r2SCAN+rVV10 predicts that Ta2PtSe4S2 (C2/m) has a computed band gap energy Eg of the free-standing monolayer of 0.00 eV.